Computed values

ωB97X-D3(BJ) run on gaseous Rh(CO), name: carbonylrhodium finished: R_Rh–C = 1.833 Å
ωB97X-D3(BJ) run on transition state for protolytic elimination of CH₃CHCH₂ from Rh(CH₂CHCH₂)₃ + CH₃CH(CH₃)OH to form Rh(CH₃CH(CH₃)O)(CH₂CHCH₂)₂ in the gas phase, singlet path finished: r_Rh–C (breaking bond) = 2.30 Å, Rh-C Mayer bond order (breaking bond) = 0.71, r_H–O (breaking bond) = 1.27 Å, H-O Mayer bond order (breaking bond) = 0.36, length of the forming Rh–O bond = 2.14 Å, BO_Mayer(Rh–O) of the forming bond = 0.39
ωB97X-D3(BJ) run on the gas-phase ligand exchange Rh(CH2CHCH2)3 + SiH2Cl2 → RhH(CH2CHCH2)2 + SiHCl2CH2CHCH2 finished: Rh–C interatomic distance for the bond that reacts in the first reactant = 2.13 Å, Mayer bond order (MBO) of the reactive Rh–C bond in the first reactant = 1.77, Hirshfeld atomic charge on rhodium in reactant 1 = 0.39 e, Si–H interatomic distance for the bond undergoing reaction in the second reactant = 1.47 Å, MBO(Si–H) for the reacting bond in the second reactant = 0.94, Hirshfeld (stockholder) charge of silicon in the second reactant = 0.35 e
ωB97X-D3(BJ) run on the product complex of the gas-phase ligand exchange Rh(CH2CHCH2)3 + SiH2I2 → Rh(CH2CHCH2)2I + SiH2ICH2CHCH2, singlet finished: Rh–C distance (bond broken in the reaction) = 2.32 Å, Mayer bond order for the rhodium–carbon bond that undergoes cleavage in the reaction = 0.81, Si–I distance (bond broken in the reaction) = 5.28 Å, Mayer bond order for the silicon–iodine bond that undergoes cleavage in the reaction = 0.00, r(Rh–I) for the bond made in the reaction = 2.70 Å, rhodium-iodine bond order from Mayer analysis for the bond that the reaction forms = 0.76
ωB97X-D3(BJ) run on the gas-phase silylation Rh(C2H4)2Cp + SiH4 → Rh(C2H4)2(SiH3) + CpH finished: Rh–C interatomic distance for the bond that reacts in the first reactant = 2.20 Å, Mayer bond order (MBO) of the reactive Rh–C bond in the first reactant = 1.83, Hirshfeld atomic charge on rhodium in reactant 1 = 0.37 e, H–Si interatomic distance for the bond undergoing reaction in the second reactant = 1.48 Å, MBO(H–Si) for the reacting bond in the second reactant = 0.96
ωB97X-D3(BJ) run on gas-phase ligand exchange RhCp(CO)2 + Al(CH3)3 → Rh(CH3)(CO)2 + Al(CH3)2Cp finished: Rh–C internuclear separation for the new bond in the first-listed product = 2.04 Å, MBO(Rh–C) for the new bond in the first product = 0.86, Hirshfeld charge q(Rh) in the first product = 0.23 e, length of the new aluminum–carbon bond in the second reaction product = 2.26 Å, Mayer's bond order for the new aluminum-carbon bond in the second-listed product = 1.88, charge on the aluminum centre in the second product by Hirshfeld partitioning = 0.50 e
ωB97X-D3(BJ) run on pre-reaction complex of the gas-phase ligand exchange Rh(CH₂CHCH₂)₃ + Al(CH₃)₂Cl → Rh(CH₂CHCH₂)₂Cl + Al(CH₂CHCH₂)(CH₃)₂, singlet finished: Rh–C distance (bond broken in the reaction) = 2.18 Å, Mayer bond order for the rhodium–carbon bond that undergoes cleavage in the reaction = 1.79, Al–Cl distance (bond broken in the reaction) = 2.19 Å, Mayer bond order for the aluminum–chlorine bond that undergoes cleavage in the reaction = 0.96, r(Rh–Cl) for the bond made in the reaction = 3.92 Å, rhodium-chlorine bond order from Mayer analysis for the bond that the reaction forms = 0.00
ωB97X-D3(BJ) run on post-reaction complex of the gas-phase protolysis Rh(CH₂CHCH₂)(CO)₂ + HCOOH → Rh(HCOO)(CO)₂ + CH₃CHCH₂, singlet finished: Rh–C distance (bond broken in the reaction) = 2.25 Å, Mayer bond order for the rhodium–carbon bond that undergoes cleavage in the reaction = 0.92, H–O distance (bond broken in the reaction) = 5.74 Å, Mayer bond order for the hydrogen–oxygen bond that undergoes cleavage in the reaction = 0.00, r(Rh–O) for the bond made in the reaction = 2.03 Å, rhodium-oxygen bond order from Mayer analysis for the bond that the reaction forms = 0.47
ωB97X-D3(BJ) run on pre-reaction complex of the gas-phase ligand exchange Rh(CH₂CHCH₂)(CO)₂ + Zn(C₂H₅)₂ → Rh(C₂H₅)(CO)₂ + Zn(CH₂CHCH₂)(C₂H₅), singlet finished: Rh–C distance (bond broken in the reaction) = 2.17 Å, Mayer bond order for the rhodium–carbon bond that undergoes cleavage in the reaction = 1.60, Zn–C distance (bond broken in the reaction) = 1.97 Å, Mayer bond order for the zinc–carbon bond that undergoes cleavage in the reaction = 0.97, r(Rh–C) for the bond made in the reaction = 3.68 Å, rhodium-carbon bond order from Mayer analysis for the bond that the reaction forms = 0.00
ωB97X-D3(BJ) run on vapor-phase ligand metathesis of Rh(CH₂CHCH₂)₃ with Al(C₂H₅)₃ giving Rh(CH₂CHCH₂)₂(C₂H₅) and Al(CH₂CHCH₂)(C₂H₅)₂ finished: Rh–C internuclear separation for the new bond in the first-listed product = 2.03 Å, MBO(Rh–C) for the new bond in the first product = 0.96, Hirshfeld charge q(Rh) in the first product = 0.37 e, length of the new aluminum–carbon bond in the second reaction product = 2.00 Å, Mayer's bond order for the new aluminum-carbon bond in the second-listed product = 1.52, charge on the aluminum centre in the second product by Hirshfeld partitioning = 0.48 e
ωB97X-D3(BJ) run on the gas-phase ligand exchange Rh(CH2CHCH2)3 + AlH3 → RhH(CH2CHCH2)2 + AlH2(CH2CHCH2) finished: Rh–C interatomic distance for the bond that reacts in the first reactant = 2.13 Å, Mayer bond order (MBO) of the reactive Rh–C bond in the first reactant = 1.77, Hirshfeld atomic charge on rhodium in reactant 1 = 0.39 e, Al–H interatomic distance for the bond undergoing reaction in the second reactant = 1.59 Å, MBO(Al–H) for the reacting bond in the second reactant = 0.95, Hirshfeld (stockholder) charge of aluminum in the second reactant = 0.49 e
ωB97X-D3(BJ) run on gaseous RhCp, name: (cyclopentadienyl)rhodium finished: rhodium–carbon distance (centre to ligand) = 2.250 Å
ωB97X-D3(BJ) run on TS of the ligand exchange Rh(CH₂CHCH₂)(CO)₂(g) + AlCl₃(g) → RhCl(CO)₂(g) + Al(CH₂CHCH₂)Cl₂(g), singlet path, step 1 of 2 finished: Rh–C distance (bond broken in the reaction) = 2.15 Å, Mayer bond order for the rhodium–carbon bond that undergoes cleavage in the reaction = 1.31, Al–Cl distance (bond broken in the reaction) = 2.19 Å, Mayer bond order for the aluminum–chlorine bond that undergoes cleavage in the reaction = 0.81, r(Rh–Cl) for the bond made in the reaction = 2.59 Å, rhodium-chlorine bond order from Mayer analysis for the bond that the reaction forms = 0.40
ωB97X-D3(BJ) run on reactant complex of the gas-phase ligand exchange Rh(C2H4)2Cp + Al(CH3)3 → Rh(C2H4)2(CH3) + Al(CH3)2Cp, singlet finished: Rh–C distance (bond broken in the reaction) = 2.19 Å, Mayer bond order for the rhodium–carbon bond that undergoes cleavage in the reaction = 2.10, Al–C distance (bond broken in the reaction) = 1.99 Å, Mayer bond order for the aluminum–carbon bond that undergoes cleavage in the reaction = 1.07, r(Rh–C) for the bond made in the reaction = 3.82 Å, rhodium-carbon bond order from Mayer analysis for the bond that the reaction forms = 0.00
ωB97X-D3(BJ) run on pre-reaction complex of the gas-phase ligand exchange Rh(CH₂CHCH₂)₃ + AlCl₃ → Rh(CH₂CHCH₂)₂Cl + Al(CH₂CHCH₂)Cl₂, singlet finished: Rh–C distance (bond broken in the reaction) = 2.13 Å, Mayer bond order for the rhodium–carbon bond that undergoes cleavage in the reaction = 1.42, Al–Cl distance (bond broken in the reaction) = 2.12 Å, Mayer bond order for the aluminum–chlorine bond that undergoes cleavage in the reaction = 1.11, r(Rh–Cl) for the bond made in the reaction = 4.98 Å, rhodium-chlorine bond order from Mayer analysis for the bond that the reaction forms = 0.00
ωB97X-D3(BJ) run on pre-reaction complex of the gas-phase ligand exchange Rh(CH₂CHCH₂)(CO)₂ + AlCl₃ → RhCl(CO)₂ + Al(CH₂CHCH₂)Cl₂, singlet finished: Rh–C distance (bond broken in the reaction) = 2.16 Å, Mayer bond order for the rhodium–carbon bond that undergoes cleavage in the reaction = 1.75, Al–Cl distance (bond broken in the reaction) = 2.12 Å, Mayer bond order for the aluminum–chlorine bond that undergoes cleavage in the reaction = 1.11, r(Rh–Cl) for the bond made in the reaction = 3.60 Å, rhodium-chlorine bond order from Mayer analysis for the bond that the reaction forms = 0.04
ωB97X-D3(BJ) run on the gas-phase protolysis RhCp(CO)2 + CH3OH → Rh(CH3O)(CO)2 + CpH finished: Rh–C interatomic distance for the bond that reacts in the first reactant = 2.23 Å, Mayer bond order (MBO) of the reactive Rh–C bond in the first reactant = 1.68, Hirshfeld atomic charge on rhodium in reactant 1 = 0.21 e, H–O interatomic distance for the bond undergoing reaction in the second reactant = 0.96 Å, MBO(H–O) for the reacting bond in the second reactant = 0.98
ωB97X-D3(BJ) run on gaseous RhMe3⁺, doublet, cation of: trimethylrhodium finished: rhodium–carbon distance (centre to ligand) = 1.966 Å, C–Rh–C interatomic angle = 107 °
ωB97X-D3(BJ) run on transition state of the gas-phase ligand exchange Rh(MeCp)(chd) + AlH3 → RhH(chd) + AlH2(MeCp), singlet path, step 1 of 2; chd: 1,3-cyclohexadiene finished: Rh–C distance (bond broken in the reaction) = 2.18 Å, Mayer bond order for the rhodium–carbon bond that undergoes cleavage in the reaction = 1.32, Al–H distance (bond broken in the reaction) = 1.60 Å, Mayer bond order for the aluminum–hydrogen bond that undergoes cleavage in the reaction = 0.79, r(Rh–H) for the bond made in the reaction = 2.29 Å, rhodium-hydrogen bond order from Mayer analysis for the bond that the reaction forms = 0.15
ωB97X-D3(BJ) run on transition state of the gas-phase protolysis RhCp(CO)2 + HI → RhI(CO)2 + CpH, singlet path finished: r_Rh–C (breaking bond) = 2.25 Å, Rh-C Mayer bond order (breaking bond) = 1.66, r_H–I (breaking bond) = 2.03 Å, H-I Mayer bond order (breaking bond) = 0.48, length of the forming Rh–I bond = 3.61 Å, BO_Mayer(Rh–I) of the forming bond = 0.13
ωB97X-D3(BJ) run on TS of the ligand exchange Rh(CH₂CHCH₂)(CO)₂(g) + Al(CH₃)₃(g) → Rh(CH₃)(CO)₂(g) + Al(CH₂CHCH₂)(CH₃)₂(g), singlet path, step 1 of 2 finished: Rh–C distance (bond broken in the reaction) = 2.18 Å, Mayer bond order for the rhodium–carbon bond that undergoes cleavage in the reaction = 1.28, Al–C distance (bond broken in the reaction) = 2.13 Å, Mayer bond order for the aluminum–carbon bond that undergoes cleavage in the reaction = 0.58, r(Rh–C) for the bond made in the reaction = 2.30 Å, rhodium-carbon bond order from Mayer analysis for the bond that the reaction forms = 0.52
ωB97X-D3(BJ) run on the reactant complex of the gas-phase ligand exchange Rh(CH2CHCHCH2)Cp + Al(CH3)3 → Rh(CH2CHCHCH2)(CH3) + Al(CH3)2Cp, singlet finished: Rh–C distance (bond broken in the reaction) = 2.19 Å, Mayer bond order for the rhodium–carbon bond that undergoes cleavage in the reaction = 2.10, Al–C distance (bond broken in the reaction) = 1.98 Å, Mayer bond order for the aluminum–carbon bond that undergoes cleavage in the reaction = 1.06, r(Rh–C) for the bond made in the reaction = 3.75 Å, rhodium-carbon bond order from Mayer analysis for the bond that the reaction forms = 0.00
ωB97X-D3(BJ) run on Rh(CH₂CHCH₂)(CO)₂ + SiH₄ → Rh(SiH₃)(CO)₂ + CH₃CHCH₂ (silylation, gas phase) finished: Rh–C interatomic distance for the bond that reacts in the first reactant = 2.17 Å, Mayer bond order (MBO) of the reactive Rh–C bond in the first reactant = 1.51, Hirshfeld atomic charge on rhodium in reactant 1 = 0.16 e, H–Si interatomic distance for the bond undergoing reaction in the second reactant = 1.48 Å, MBO(H–Si) for the reacting bond in the second reactant = 0.96
ωB97X-D3(BJ) run on vapor-phase ligand metathesis of Rh(CH₂CHCH₂)₃ with Al(CH₃)₃ giving Rh(CH₂CHCH₂)₂(CH₃) and Al(CH₂CHCH₂)(CH₃)₂ finished: Rh–C interatomic distance for the bond that reacts in the first reactant = 2.13 Å, Mayer bond order (MBO) of the reactive Rh–C bond in the first reactant = 1.77, Hirshfeld atomic charge on rhodium in reactant 1 = 0.39 e, Al–C interatomic distance for the bond undergoing reaction in the second reactant = 1.96 Å, MBO(Al–C) for the reacting bond in the second reactant = 1.05, Hirshfeld (stockholder) charge of aluminum in the second reactant = 0.59 e